{"compound": "a-In-Ga-O (cation ratio In:Ga = 2:1)", "system": "In atom (with a share of the trapped electrons; neighbours O at 2.07, 2.12 and 2.21 Å; nearest metal Ga at 2.58 Å; 1.93 Å from the defect) at an O vacancy holding one H (charge -1; as H on metal; the missing O was bonded to 2 In and 2 Ga; nearest metals In at 1.9 Å, Ga at 1.9 Å, Ga at 2.1 Å, In at 2.6 Å and Ga at 3.5 Å)", "method": "r²SCAN", "remark": "such values missed their lab check, which had only other elements; a learned potential made the glass; metals trap two of the electrons, and in HSE06 such forms are almost never as stable as charge +1", "quadrupole coupling constant C_Q of ¹¹⁵In [MHz]": -426, "EFG asymmetry parameter η": 0.32}
{"compound": "amorphous indium gallium zinc oxide with an atomic ratio of In:Ga:Zn = 3:1:1", "system": "In atom (bonded to 6 O; to 5 O without the defect; 3.77 Å from the defect) at an O vacancy holding one H (charge -1; as H on metal; the missing O was bonded to 2 In and 2 Zn; nearest metals Zn at 1.7 Å, In at 2.2 Å, Zn at 2.3 Å, In at 2.6 Å and Zn at 3.7 Å)", "method": "HSE06 on r2SCAN geometries", "remark": "such values missed their lab check, which had only other elements; a learned potential made the glass; it may ionize in a larger cell; metals trap two of the electrons, and in HSE06 such forms are almost never as stable as charge +1", "quadrupole coupling constant C_Q of ¹¹⁵In [MHz]": 258}
{"compound": "a-In-Zn-O (cation ratio In:Zn = 5:1)", "system": "In atom (bonded to 6 O at 2.05 to 2.28 Å), defect-free, quenched sample 6", "method": "r²SCAN", "remark": "such values missed their lab check, which had only other elements; a learned potential made the glass", "quadrupole coupling constant C_Q of ¹¹⁵In [MHz]": 186, "EFG asymmetry parameter η": 0.73}
{"compound": "a-In-Ga-O (cation ratio In:Ga = 1:1)", "system": "In atom (bonded to 6 O at 2.07 to 2.53 Å), defect-free, quenched sample 7", "method": "r²SCAN", "remark": "such values missed their lab check, which had only other elements; a learned potential made the glass", "quadrupole coupling constant C_Q of ¹¹⁵In [MHz]": 285, "EFG asymmetry parameter η": 0.63}
{"compound": "amorphous In-Ga oxide (In:Ga = 3:1)", "system": "In atom (with a share of the trapped electrons; neighbours O at 2.06, 2.12, 2.18 and 2.38 Å; nearest metal In at 2.71 Å; 3.91 Å from the defect) at interstitial H (charge -1; as a hydroxyl; nearest metals In at 2.4 Å, Ga at 2.6 Å, In at 2.6 Å, In at 2.7 Å and In at 2.8 Å)", "method": "HSE06 on r2SCAN geometries", "remark": "such values missed their lab check, which had only other elements; a learned potential made the glass; it may ionize in a larger cell; metals trap two of the electrons, and in HSE06 such forms are almost never as stable as charge +1", "quadrupole coupling constant C_Q of ¹¹⁵In [MHz]": -276, "EFG asymmetry parameter η": 0.34}
{"compound": "a-In-Zn-O (cation ratio In:Zn = 2:1)", "system": "In atom (bonded to 5 O at 2.05 to 2.34 Å), defect-free, quenched sample 8", "method": "HSE06 on r2SCAN geometries", "remark": "such values missed their lab check, which had only other elements; a learned potential made the glass", "quadrupole coupling constant C_Q of ¹¹⁵In [MHz]": -260}
{"compound": "amorphous In-Ga-Zn oxide (In:Ga:Zn = 5:1:6)", "system": "In atom (bonded to 6 O at 2.10 to 2.27 Å), defect-free, quenched sample 6", "method": "r²SCAN", "remark": "such values missed their lab check, which had only other elements; a learned potential made the glass", "quadrupole coupling constant C_Q of ¹¹⁵In [MHz]": -63, "EFG asymmetry parameter η": 0.07}
{"compound": "amorphous indium gallium zinc oxide with an atomic ratio of In:Ga:Zn = 10:1:1", "system": "In atom (bonded to 5 O at 2.07 to 2.27 Å), defect-free, quenched sample 5", "method": "r²SCAN", "remark": "such values missed their lab check, which had only other elements; a learned potential made the glass", "quadrupole coupling constant C_Q of ¹¹⁵In [MHz]": 198, "EFG asymmetry parameter η": 0.73}
{"compound": "amorphous indium gallium zinc oxide with an atomic ratio of In:Ga:Zn = 3:2:1", "system": "In atom (bonded to 6 O at 2.10 to 2.43 Å), defect-free, quenched sample 7", "method": "r²SCAN", "remark": "such values missed their lab check, which had only other elements; a learned potential made the glass", "quadrupole coupling constant C_Q of ¹¹⁵In [MHz]": 292, "EFG asymmetry parameter η": 0.70}
{"compound": "amorphous In-Ga-Zn oxide (In:Ga:Zn = 2:3:1)", "system": "In atom (bonded to 6 O; 2.71 Å from the defect) at interstitial H (charge +1; as a hydroxyl; nearest metals Ga at 2.6 Å, Ga at 2.6 Å, In at 2.7 Å, Zn at 2.8 Å and Ga at 2.8 Å)", "method": "LAK on r2SCAN geometries", "remark": "such values missed their lab check, which had only other elements; a learned potential made the glass; includes a lasting rearrangement of the glass", "quadrupole coupling constant C_Q of ¹¹⁵In [MHz]": 140}
{"compound": "amorphous indium gallium zinc oxide with an atomic ratio of In:Ga:Zn = 4:1:1", "system": "In atom (bonded to 6 O; 2.47 Å from the defect) at an O vacancy (charge +2; the missing O was bonded to 4 In; nearest metals In at 2.0 Å, In at 2.3 Å, In at 2.5 Å, In at 2.6 Å and In at 3.1 Å)", "method": "r²SCAN", "remark": "such values missed their lab check, which had only other elements; a learned potential made the glass; includes a lasting rearrangement of the glass", "quadrupole coupling constant C_Q of ¹¹⁵In [MHz]": 300, "EFG asymmetry parameter η": 0.47}